With PET-OMat-S (machine-learned potential), we obtain for Fe4CoIn2 (space group R-3m) (+1.5% uniaxial strain along [0001], other dimensions held) a strain-induced change in total energy of 1.992 meV/atom and a uniaxial stress (tension positive) of 2.943 GPa.
Calculations on Pb4SbAsBr2 (space group I-4m2) (+4.5% biaxial strain in the (001) plane) with PET-OMAD-S (machine-learned potential) yield a strain-induced change in total energy of 32.95 meV/atom and a mean in-plane stress (negative in compression) of 3.394 GPa.
Calculations on Mn2Fe9Co (space group P-6m2) (-4.5% uniaxial strain along [0001], other dimensions held) with PBEsol (remark: doubtful) yield a strain-induced change in total energy of 45.71 meV/atom and a uniaxial stress (tension positive) of -34.48 GPa.
With PBEsol+D3(BJ), we obtain for inverse perovskite Ca₃SnO (+1.5% biaxial strain in the (110) plane) a strain-induced change in total energy of 4.204 meV/atom and a mean in-plane stress (negative in compression) of 2.209 GPa.